First-principles data

| Formula | Space group | Case | Theory | Ionization energy [eV] |
|---|---|---|---|---|
| SrAuAs | I4₁md, tetragonal | (110) surface, 12.4 Å film | r²SCAN | 3.74 |
| Ca₂MgO₃ | P3̄m1, trigonal | (112̄0) surface, 9.7 Å film | sX-LDA | 4.92 |